We ran GGA-PBEsol on a neutral Ga interstitial in orthorhombic Ga2AlP3 in No. 44 (30-atom cell) and found that its calculated widest gap near the Fermi level is 1.051 eV and its calculated gap between filled and empty levels is 0.000 eV.